First-principles data

Calculations on Ag2CdSiSe2Te2 [C2] with PBEsol yield an E_form of -0.21 eV/atom.
Calculations on Au4CuSn4 [I-42m] with HSE06 yield an E_form of -0.03 eV/atom.
Calculations on LaYO3 [Pm-3m] with RS-DDH (remark: doubtful: the result may have an error that comes from the set-up or the analysis) yield a median optical transition energy of 7.794 eV.
With PBEsol, we obtain for LuCu6N8 [Fm-3m] an E_form of 0.61 eV/atom.
With HSE06, we obtain for BaSrTl4Te4 [P2/m] a calculated minimum direct band gap of 1.936 eV and a directionally averaged hole effective mass (harmonic mean) of 0.288 m0.
Calculations on Cr6SnP [Pm-3] with HSEsol yield a calculated band gap of 0.00 eV.
Calculations on C10H2I2O2S2 [P21/c] (at p = 1.5 GPa) with rVV10 yield a directionally averaged hole effective mass (harmonic mean) of 1.320 m0.
With mBEEF, we obtain for Pb2ZrO2Se2 [I4/mmm] a calculated minimum direct band gap of 1.894 eV.
Calculations on Hf4Ru5Zn [P4/mmm] (at p = 15 GPa) with HSE06 yield a calculated band gap of 0.00 eV.
Calculations on SnGe8Si3 [P3m1] with revPBE0 yield a calculated minimum direct band gap of 0.918 eV.
Calculations on K2HgSiTe4 [I-42m] (uniaxially strained by +1.5% along [001], zero transverse strain) with r2SCAN yield a ΔE vs. the undeformed cell of 1.223 meV/atom and a uniaxial stress σ (positive in tension) of 0.805 GPa.
With M08-SO, we obtain for Rb2LiRhF6 [Fm-3m] a calculated minimum direct band gap of 8.630 eV.
Calculations on In4Al2NSb5 [Pm] with HSE06 (remark: doubtful: it includes the strain energy of another functional's geometry) yield an E_form of -0.05 eV/atom.
Calculations on Mg4GaSn5 [P4/mmm] with LDA (VWN) yield a density of states N(E) averaged over approximately E_F ± 0.2 eV of 0.422 states/eV per atom.
Calculations on K2SnAs2 [Ibam] (uniaxial [010] strain of +1.6%) with PBEsol yield a directionally averaged hole effective mass (harmonic mean) of 1.285 m0, a ΔE vs. the undeformed cell of 0.574 meV/atom and a uniaxial stress σ (positive in tension) of 0.349 GPa.
Measurements on Na2O (Fm-3m) find a formation enthalpy of -419.98 kJ/mol (298 K). Calculations on Na2O [R-3m] with r2SCAN+rVV10 (remark: doubtful: it includes the strain energy of another functional's geometry) yield an E_form of -1.33 eV/atom.
With CHGNet 0.3.0 (machine-learned potential), we obtain for V2Ti2O7 [Fd-3m] a cell volume per atom of 10.4 Å3/atom.
Calculations on La3TiAl2O9 [P-3m1] (-3% (11-20) biaxial strain) with PBEsol yield a density of states N(E) averaged over approximately E_F ± 0.4 eV of 0.262 states/eV per atom, a near-E_F spin polarization of 37.70 %, a maximum atom-resolved spin moment of 0.471 μB, a ΔE vs. the undeformed cell of 21.28 meV/atom and a mean biaxial stress (tension positive) of -11.20 GPa.
With r2SCAN, we obtain for Mo3Co3Ni2 [Pmm2] (remark: doubtful; without LO-TO splitting) an ω_max(Γ) of 323 cm-1.
Calculations on CdSiCl6 [R-3] with r2SCAN yield a cell volume per atom of 22.3 Å3/atom.
With SevenNet-0 (machine-learned potential), we obtain for Mn2Ru4SiGe [P4/mmm] an E_form of -0.39 eV/atom.
Calculations on Cu4SiGeS6 [P1] with AM05 yield a directionally averaged hole effective mass (harmonic mean) of 0.405 m0.
In the lab, La (α, P63/mmc) shows a Poisson's ratio of 0.28 (298 K), a longitudinal speed of sound of 2770 m/s and a transverse speed of sound of 1540 m/s, or 1.54 km/s. With HSE06, we obtain for hcp La a C13 of 16.73 GPa, a C33 of 48.46 GPa, a C44 of 8.15 GPa, a Poisson's ratio (Voigt–Reuss–Hill average) of 0.307, a polycrystalline longitudinal sound velocity of 2.624 km/s and a S-wave velocity of the polycrystalline material of 1.385 km/s.
With MACE-MPA-0 (machine-learned potential), we obtain for TiCo2Sn [P4/mmm] (+1% biaxial strain in the (001) plane, other dimensions held) (remark: without LO-TO splitting) an ω_max(Γ) of 246 cm-1.